DFT results

Q: What does HSEsol give for zirconium ditelluride (space group R-3m, rhombohedral)?
A: The computed band gap is 0.00 eV.

Task: estimate the MACE-MPA-0 (machine-learned potential) result for NpOs₂Si₂ (space group I4/mmm, tetragonal).
Answer: isotropic shear modulus μ (Hill approximation) 69.89 GPa, Hill-averaged Young's modulus 183.9 GPa, elastic stiffness constant C11 248.2 GPa, elastic stiffness constant C12 140.1 GPa, elastic stiffness constant C13 123.3 GPa and elastic stiffness constant C33 228.1 GPa